Compound & Symmetry & Method & Calculated band gap [eV] \\
\hline
Cu$_4$ZrS$_4$ & I-42m, tetragonal & HSE06 & 2.84 \\